Q: What does DFT-HSE06 give for MgSnBr6 (space group P312)?
A: The theoretical VBM–CBM gap is 1.70 eV.

Q: What does PET-OMat-S (machine-learned potential) give for Ge2Si2Sn (space group Imm2)?
A: The mean atomic volume is 24.6 Å³/atom.

Task: estimate the PET-OMat-S (machine-learned potential) result for Ti6NiBi2 (space group P-62m).
Answer: formation energy -0.19 eV atom⁻¹

Task: estimate the rVV10 result for C6H10Cl4N4Pd (space group P-1) (remark: doubtful).
Answer: mh* (harmonic average over directions) 5.170 m_0

Q: What does DFT-HSE06 give for InSiO3 (space group P-31m) (-3% uniaxial strain along [1-100])?
A: The theoretical Eg (direct) is 3.663 eV, the mh* (harmonic average over directions) is 0.955 m_0, the strain energy is 8.124 meV atom⁻¹ and the tension-positive uniaxial stress is -6.310 GPa.

Task: estimate the mBEEF result for CrRhTa2V2 (space group P-1).
Answer: density of electronic states g(E) within roughly 0.4 eV on either side of the Fermi level 0.753 states/eV per atom

Task: estimate the DFT-PBEsol result for AsCdSbSn (space group Cc) (uniaxial strain ε = -1% along [001]).
Answer: mean atomic volume 30.9 Å³/atom

Q: What does rev-vdW-DF2 give for Nb3SeTe (space group Cmcm)?
A: The formation energy is -0.48 eV atom⁻¹.